First-principles data

Formula & Space group & System & Functional & Remark & Total magnetic moment per atom [μB per atom] \\
\hline
Cs2MoBr6 & P-3m1 & - & MS-PBEl & - & 0.22 \\
neptunyl fluoride & - & ultrathin sheet, bilayer, 0° twist, O atop F & DFT-HSE06 & - & 0.20 \\
CaMnO2 & P4/mmm & m/n superlattice, m = 1, n = 1 & TASK & not the ground state & 1.25 \\
LaFeC2 & Cc & - & DFT-r2SCAN & - & 0.30 \\